First-principles data

r2SCAN+rVV10 run on trigonal CrMn2Te6 (P-31m) finished: average Bader volume of Mn = 12.3 Å^3, average Bader volume of Cr = 12.1 Å^3, average Bader volume of Te = 33.5 Å^3
r2SCAN+rVV10 run on tetragonal BiGa2Ge (I-42d) finished: average Bader volume of Ga = 21.5 Å^3, average Bader volume of Ge = 26.6 Å^3, average Bader volume of Bi = 37.4 Å^3